Computed values

When Zn3Ga2Se6 (R3, #146) is calculated with r2SCAN shifted to the HSE06 gap, the long-wavelength refractive index is 2.51, the electronic part of the relative permittivity (εel) is 6.32, the real refractive index (589 nm) is 2.71, the long-wavelength birefringence is 0.022, the birefringence at 589 nm is 0.050 and the direct absorption edge (α = 1 μm⁻¹) is 2.33 eV.

When KZnPdCl6 (C2) is calculated with r2SCAN+rVV10 shifted to the HSE06 gap, the long-wavelength refractive index is 1.95, the electronic part of the relative permittivity (εel) is 3.80, the real refractive index (589 nm) is 2.00, the long-wavelength birefringence is 0.127, the birefringence at 589 nm is 0.155 and the direct absorption edge (α = 1 μm⁻¹) is 1.95 eV.

We ran r2SCAN+rVV10 shifted to the HSE06 gap on C13H14BClN4O4 (P-1) and found that its long-wavelength refractive index is 1.74, its electronic part of the relative permittivity (εel) is 3.03, its real refractive index (589 nm) is 1.78, its long-wavelength birefringence is 0.414, its birefringence at 589 nm is 0.470 and its reciprocal dispersive power is 23.

When Ra2PoO4 (I4/mmm, #139) is calculated with r2SCAN shifted to the HSE06 gap, the long-wavelength refractive index is 2.55, the electronic part of the relative permittivity (εel) is 6.50, the real refractive index (589 nm) is 2.31, the long-wavelength birefringence is 0.432, the birefringence at 589 nm is 0.041 and the direct absorption edge (α = 1 μm⁻¹) is 0.95 eV.

When CsIn2Sn2Br7 (Imm2, #44) is calculated with r2SCAN+rVV10 shifted to the HSE06 gap, the long-wavelength refractive index is 2.38, the electronic part of the relative permittivity (εel) is 5.65, the real refractive index (589 nm) is 2.90, the long-wavelength birefringence is 0.149, the birefringence at 589 nm is 0.191 and the direct absorption edge (α = 1 μm⁻¹) is 1.84 eV.

We ran r2SCAN shifted to the HSE06 gap on MgAs2O4 (P4_2/mbc, #135) and found that its long-wavelength refractive index is 1.90, its electronic part of the relative permittivity (εel) is 3.62, its real refractive index (589 nm) is 1.95, its long-wavelength birefringence is 0.110, its birefringence at 589 nm is 0.122 and its reciprocal dispersive power is 27.

We ran r2SCAN shifted to the HSE06 gap on KCu(CO3)F (Pmc2_1, #26) and found that its long-wavelength refractive index is 1.68, its electronic part of the relative permittivity (εel) is 2.82, its real refractive index (589 nm) is 1.72, its long-wavelength birefringence is 0.107, its birefringence at 589 nm is 0.127 and its reciprocal dispersive power is 19.

When C12H15N3S (P-1) is calculated with r2SCAN+rVV10 shifted to the HSE06 gap, the long-wavelength refractive index is 1.79, the electronic part of the relative permittivity (εel) is 3.20, the real refractive index (589 nm) is 1.84, the long-wavelength birefringence is 0.260, the birefringence at 589 nm is 0.303 and the reciprocal dispersive power is 21.

We ran r2SCAN+U+rVV10 shifted to the HSE06 gap on TlNpVCl6 (P-31c, #163) and found that its long-wavelength refractive index is 1.78, its electronic part of the relative permittivity (εel) is 3.16, its real refractive index (589 nm) is 1.81, its long-wavelength birefringence is 0.041, its birefringence at 589 nm is 0.048 and its reciprocal dispersive power is 35.

When Ba2YAg5Se6 (C2/m, #12) is calculated with r2SCAN+rVV10 shifted to the HSE06 gap, the long-wavelength refractive index is 2.66, the electronic part of the relative permittivity (εel) is 7.07, the real refractive index (589 nm) is 2.97, the long-wavelength birefringence is 0.100, the birefringence at 589 nm is 0.072 and the direct absorption edge (α = 1 μm⁻¹) is 2.24 eV.

When C7H2BrCl2N (P2_1/c, #14) is calculated with r2SCAN+rVV10 shifted to the HSE06 gap, the long-wavelength refractive index is 1.88, the electronic part of the relative permittivity (εel) is 3.54, the real refractive index (589 nm) is 1.95, the long-wavelength birefringence is 0.448, the birefringence at 589 nm is 0.518 and the reciprocal dispersive power is 17.

We ran r2SCAN+rVV10 shifted to the HSE06 gap on Na2YNpSe4 (P2/m, #10) and found that its long-wavelength refractive index is 2.45, its electronic part of the relative permittivity (εel) is 6.00, its real refractive index (589 nm) is 2.61, its long-wavelength birefringence is 0.339, its birefringence at 589 nm is 0.523 and its direct absorption edge (α = 1 μm⁻¹) is 1.62 eV.

We ran r2SCAN shifted to the HSE06 gap on calcium stannate (I4/mcm, #140) and found that its long-wavelength refractive index is 1.90, its electronic part of the relative permittivity (εel) is 3.63, its real refractive index (589 nm) is 1.94, its long-wavelength birefringence is 0.018, its birefringence at 589 nm is 0.016 and its reciprocal dispersive power is 36.

We ran r2SCAN shifted to the HSE06 gap on NaBeVO4 (I-4) and found that its long-wavelength refractive index is 1.82, its electronic part of the relative permittivity (εel) is 3.32, its real refractive index (589 nm) is 1.87, its long-wavelength birefringence is 0.028, its birefringence at 589 nm is 0.032 and its reciprocal dispersive power is 27.

When ZnRhF6 (R-3, #148) is calculated with r2SCAN shifted to the HSE06 gap, the long-wavelength refractive index is 1.80, the electronic part of the relative permittivity (εel) is 3.25, the real refractive index (589 nm) is 2.00, the long-wavelength birefringence is 0.069, the birefringence at 589 nm is 0.228 and the direct absorption edge (α = 1 μm⁻¹) is 2.24 eV.

When YBiO2Se (P21/m) is calculated with r2SCAN shifted to the HSE06 gap + spin-orbit coupling, the long-wavelength refractive index is 2.60, the electronic part of the relative permittivity (εel) is 6.77, the real refractive index (589 nm) is 2.84, the long-wavelength birefringence is 0.159, the birefringence at 589 nm is 0.215 and the direct absorption edge (α = 1 μm⁻¹) is 2.78 eV.

We ran r2SCAN+rVV10 shifted to the HSE06 gap on C18H16Cl2N4Pd (P-1, #2) and found that its long-wavelength refractive index is 1.82, its electronic part of the relative permittivity (εel) is 3.30, its real refractive index (589 nm) is 1.86, its long-wavelength birefringence is 0.302, its birefringence at 589 nm is 0.328 and its reciprocal dispersive power is 27.

We ran r2SCAN+rVV10 shifted to the HSE06 gap on CuPO4 (Cc, #9) and found that its long-wavelength refractive index is 2.27, its electronic part of the relative permittivity (εel) is 5.15, its real refractive index (589 nm) is 2.65, its long-wavelength birefringence is 0.679, its birefringence at 589 nm is 0.945 and its direct absorption edge (α = 1 μm⁻¹) is 2.49 eV.

We ran r2SCAN+rVV10 shifted to the HSE06 gap on C11H12N2O9 (P-1, #2) and found that its long-wavelength refractive index is 1.76, its electronic part of the relative permittivity (εel) is 3.09, its real refractive index (589 nm) is 1.81, its long-wavelength birefringence is 0.429, its birefringence at 589 nm is 0.498 and its reciprocal dispersive power is 17.

We ran r2SCAN shifted to the HSE06 gap on ordered Cd0.5Zn0.5O (Cm, #8) and found that its long-wavelength refractive index is 2.18, its electronic part of the relative permittivity (εel) is 4.75, its real refractive index (589 nm) is 2.34, its long-wavelength birefringence is 0.022, its birefringence at 589 nm is 0.078 and its direct absorption edge (α = 1 μm⁻¹) is 1.63 eV.

When C12H13B2N (P-1, #2) is calculated with r2SCAN+rVV10 shifted to the HSE06 gap, the long-wavelength refractive index is 1.90, the electronic part of the relative permittivity (εel) is 3.61, the real refractive index (589 nm) is 1.99, the long-wavelength birefringence is 0.508, the birefringence at 589 nm is 0.627 and the reciprocal dispersive power is 11.

We ran r2SCAN+U+rVV10 shifted to the HSE06 gap on NaCaVCl6 (P-31c) and found that its long-wavelength refractive index is 1.75, its electronic part of the relative permittivity (εel) is 3.07, its real refractive index (589 nm) is 1.79, its long-wavelength birefringence is 0.017, its birefringence at 589 nm is 0.015 and its reciprocal dispersive power is 25.

When PTeS3 (P2_1/c, #14) is calculated with r2SCAN+rVV10 shifted to the HSE06 gap, the long-wavelength refractive index is 2.66, the electronic part of the relative permittivity (εel) is 7.08, the real refractive index (589 nm) is 3.10, the long-wavelength birefringence is 0.069, the birefringence at 589 nm is 0.298 and the direct absorption edge (α = 1 μm⁻¹) is 1.95 eV.

We ran r2SCAN+U shifted to the HSE06 gap on AlMoO4 (Cmmm, #65) and found that its long-wavelength refractive index is 2.40, its electronic part of the relative permittivity (εel) is 5.75, its real refractive index (589 nm) is 2.59, its long-wavelength birefringence is 0.371, its birefringence at 589 nm is 0.486 and its direct absorption edge (α = 1 μm⁻¹) is 2.41 eV.

We ran r2SCAN shifted to the HSE06 gap on SrZnSbF (P4/nmm, #129) and found that its long-wavelength refractive index is 2.91, its electronic part of the relative permittivity (εel) is 8.48, its real refractive index (589 nm) is 3.36, its long-wavelength birefringence is 0.302, its birefringence at 589 nm is 0.578 and its direct absorption edge (α = 1 μm⁻¹) is 2.63 eV.

When cubic CsSnBr3 (Pm-3m) is calculated with r2SCAN+rVV10 shifted to the HSE06 gap, the long-wavelength refractive index is 2.55, the electronic part of the relative permittivity (εel) is 6.52, the real refractive index (589 nm) is 2.70, the direct absorption edge (α = 1 μm⁻¹) is 0.72 eV, the calculated absorption onset relative to the band gap is 0.04 eV and the direct absorption edge (α = 10 μm⁻¹) is 1.86 eV.

We ran r2SCAN+U shifted to the HSE06 gap on Ra2MnPaO6 (I4/mmm, #139) and found that its long-wavelength refractive index is 2.08, its electronic part of the relative permittivity (εel) is 4.34, its real refractive index (589 nm) is 2.14, its long-wavelength birefringence is 0.091, its birefringence at 589 nm is 0.117 and its reciprocal dispersive power is 26.

We ran r2SCAN+U+rVV10 shifted to the HSE06 gap on RbYVCl6 (P-31c, #163) and found that its long-wavelength refractive index is 1.66, its electronic part of the relative permittivity (εel) is 2.77, its real refractive index (589 nm) is 1.69, its long-wavelength birefringence is 0.020, its birefringence at 589 nm is 0.023 and its reciprocal dispersive power is 40.

We ran r2SCAN+rVV10 shifted to the HSE06 gap on C12H17OP (P2_1, #4) and found that its long-wavelength refractive index is 1.70, its electronic part of the relative permittivity (εel) is 2.88, its real refractive index (589 nm) is 1.72, its long-wavelength birefringence is 0.128, its birefringence at 589 nm is 0.145 and its reciprocal dispersive power is 35.

We ran r2SCAN+rVV10 shifted to the HSE06 gap on C14H15N3 (P-1, #2) and found that its long-wavelength refractive index is 1.88, its electronic part of the relative permittivity (εel) is 3.52, its real refractive index (589 nm) is 1.96, its long-wavelength birefringence is 0.557, its birefringence at 589 nm is 0.580 and its direct absorption edge (α = 1 μm⁻¹) is 1.98 eV.

We ran r2SCAN shifted to the HSE06 gap on Ba3NpN4 (Pmn2_1, #31) and found that its long-wavelength refractive index is 2.54, its electronic part of the relative permittivity (εel) is 6.45, its real refractive index (589 nm) is 2.84, its long-wavelength birefringence is 0.125, its birefringence at 589 nm is 0.131 and its direct absorption edge (α = 1 μm⁻¹) is 2.18 eV.

When C36H30As2N2O4Pd (P-1, #2) is calculated with r2SCAN+rVV10 shifted to the HSE06 gap, the long-wavelength refractive index is 1.86, the electronic part of the relative permittivity (εel) is 3.45, the real refractive index (589 nm) is 1.92, the long-wavelength birefringence is 0.130, the birefringence at 589 nm is 0.140 and the reciprocal dispersive power is 18.